| formula | symmetry | system | functional | volume [Å³ per atom] |
|---|---|---|---|---|
| Ne | Im-3m | at 1.5 GPa | PET-OMAD-S+D3(BJ) (machine-learned potential) | 13.8 |